First-principles data

CsKTcO4 (space group No. 11)
functional: r2SCAN shifted to the HSE06 gap
calculated absorption onset energy minus bandgap: 0.05 eV
direct absorption onset at α = 10 μm⁻¹: 5.38 eV
direct contribution to the absorption coefficient at 589 nm: 0.00 per μm
maximum theoretical PV efficiency for a 0.5-micrometer-thick absorber (direct absorption only): 10.6 %

CaGa2MoO6 (space group No. 15)
functional: r2SCAN+U shifted to the HSE06 gap
calculated absorption onset energy minus bandgap: 0.04 eV
direct absorption onset at α = 10 μm⁻¹: 3.74 eV
direct contribution to the absorption coefficient at 589 nm: 0.39 per μm
maximum theoretical PV efficiency for a 0.5-micrometer-thick absorber (direct absorption only): 7.4 %

Nb2Rh2InBi (space group No. 122)
functional: r2SCAN shifted to the HSE06 gap
calculated absorption onset energy minus bandgap: 0.31 eV
direct absorption onset at α = 10 μm⁻¹: 1.78 eV
direct contribution to the absorption coefficient at 589 nm: 35 per μm
maximum theoretical PV efficiency for a 0.5-micrometer-thick absorber (direct absorption only): 25.1 %

NaSrBi (space group No. 189)
functional: r2SCAN+rVV10 shifted to the HSE06 gap
calculated absorption onset energy minus bandgap: 0.20 eV
direct absorption onset at α = 10 μm⁻¹: 1.94 eV
direct contribution to the absorption coefficient at 589 nm: 14 per μm
maximum theoretical PV efficiency for a 0.5-micrometer-thick absorber (direct absorption only): 22.5 %

Cs2CrTe3O12 (space group No. 166)
functional: r2SCAN shifted to the HSE06 gap
calculated absorption onset energy minus bandgap: 0.20 eV
direct absorption onset at α = 10 μm⁻¹: 2.68 eV
direct contribution to the absorption coefficient at 589 nm: 0.00 per μm
maximum theoretical PV efficiency for a 0.5-micrometer-thick absorber (direct absorption only): 8.4 %

TiTaMoO6 (space group No. 163)
functional: r2SCAN+U shifted to the HSE06 gap
calculated absorption onset energy minus bandgap: 0.04 eV
direct absorption onset at α = 10 μm⁻¹: 2.72 eV
direct contribution to the absorption coefficient at 589 nm: 0.00 per μm
maximum theoretical PV efficiency for a 0.5-micrometer-thick absorber (direct absorption only): 12.8 %

Fr3Ge2Cl7 (space group No. 139)
functional: r2SCAN+rVV10 shifted to the HSE06 gap
calculated absorption onset energy minus bandgap: 0.00 eV
direct absorption onset at α = 10 μm⁻¹: 2.71 eV
direct contribution to the absorption coefficient at 589 nm: 6.5 per μm
maximum theoretical PV efficiency for a 0.5-micrometer-thick absorber (direct absorption only): 25.3 %

CaCuCmO3Cl (space group No. 129)
functional: r2SCAN shifted to the HSE06 gap
calculated absorption onset energy minus bandgap: 0.70 eV
direct absorption onset at α = 10 μm⁻¹: 3.50 eV
direct contribution to the absorption coefficient at 589 nm: 0.00 per μm
maximum theoretical PV efficiency for a 0.5-micrometer-thick absorber (direct absorption only): 3.0 %

Rb2PbThSe4 (space group No. 10)
functional: r2SCAN+rVV10 shifted to the HSE06 gap
calculated absorption onset energy minus bandgap: 0.87 eV
direct absorption onset at α = 10 μm⁻¹: 3.35 eV
direct contribution to the absorption coefficient at 589 nm: 0.00 per μm
maximum theoretical PV efficiency for a 0.5-micrometer-thick absorber (direct absorption only): 3.9 %

LiLa2CrO6 (space group P-1)
functional: r2SCAN+U shifted to the HSE06 gap
calculated absorption onset energy minus bandgap: 0.02 eV
direct absorption onset at α = 10 μm⁻¹: 4.61 eV
direct contribution to the absorption coefficient at 589 nm: 0.00 per μm
maximum theoretical PV efficiency for a 0.5-micrometer-thick absorber (direct absorption only): 9.0 %

HgPSeS2 (space group No. 2)
functional: r2SCAN+rVV10 shifted to the HSE06 gap
calculated absorption onset energy minus bandgap: 0.40 eV
direct absorption onset at α = 10 μm⁻¹: 3.28 eV
direct contribution to the absorption coefficient at 589 nm: 0.00 per μm
maximum theoretical PV efficiency for a 0.5-micrometer-thick absorber (direct absorption only): 6.6 %

TlMgSbS3 (space group P21/m)
functional: r2SCAN+rVV10 shifted to the HSE06 gap
calculated absorption onset energy minus bandgap: 0.36 eV
direct absorption onset at α = 10 μm⁻¹: 2.87 eV
direct contribution to the absorption coefficient at 589 nm: 0.092 per μm
maximum theoretical PV efficiency for a 0.5-micrometer-thick absorber (direct absorption only): 13.8 %

K3As2Br6Cl3 (space group No. 164)
functional: r2SCAN+rVV10 shifted to the HSE06 gap
calculated absorption onset energy minus bandgap: 0.07 eV
direct absorption onset at α = 10 μm⁻¹: 3.02 eV
direct contribution to the absorption coefficient at 589 nm: 0.00 per μm
maximum theoretical PV efficiency for a 0.5-micrometer-thick absorber (direct absorption only): 8.8 %

SbP4O12 (space group No. 15)
functional: r2SCAN shifted to the HSE06 gap
calculated absorption onset energy minus bandgap: 0.02 eV
direct absorption onset at α = 10 μm⁻¹: 1.31 eV
direct contribution to the absorption coefficient at 589 nm: 0.00 per μm
maximum theoretical PV efficiency for a 0.5-micrometer-thick absorber (direct absorption only): 7.4 %

Fr2PdTe2 (space group No. 71)
functional: r2SCAN+rVV10 shifted to the HSE06 gap
calculated absorption onset energy minus bandgap: 0.81 eV
direct absorption onset at α = 10 μm⁻¹: 2.18 eV
direct contribution to the absorption coefficient at 589 nm: 1.7 per μm
maximum theoretical PV efficiency for a 0.5-micrometer-thick absorber (direct absorption only): 11.5 %

Ba2SeS6 (space group No. 2)
functional: r2SCAN+rVV10 shifted to the HSE06 gap
calculated absorption onset energy minus bandgap: 0.11 eV
direct absorption onset at α = 10 μm⁻¹: 2.83 eV
direct contribution to the absorption coefficient at 589 nm: 0.61 per μm
maximum theoretical PV efficiency for a 0.5-micrometer-thick absorber (direct absorption only): 18.6 %